DFT results

BAl3AsSb3 (R3m)
functional: optB88-vdW
electronic DOS in a window of about ±0.2 eV centered on the Fermi energy: 0.029 states/eV per atom

MgCuZnCdSe4 (I-4), at a pressure of 2 GPa
functional: HSE06
electronic DOS in a window of about ±0.2 eV centered on the Fermi energy: 0.537 states/eV per atom